Simulation summary

* MnCrVGe (F-43m), neutral vanadium-on-Mn antisite defect, periodic cell with 32 atoms: r²SCAN+rVV10 (remark: doubtful) average DOS within approximately ±0.4 eV of the Fermi level 0.483 states/eV per atom, degree of spin polarisation around E<sub>F</sub> -81.65 %, net spin magnetisation per cell 18 μB, largest single-site spin moment (m<sub>max</sub>) 1.963 μB
* IrFe<sub>3</sub> (R-3m), Au<sub>Ir</sub>, 1-in-8 replacement: WC average DOS within approximately ±0.4 eV of the Fermi level 0.910 states/eV per atom, degree of spin polarisation around E<sub>F</sub> -6.60 %, net spin magnetisation per cell 65.75 μB, largest single-site spin moment (m<sub>max</sub>) 2.546 μB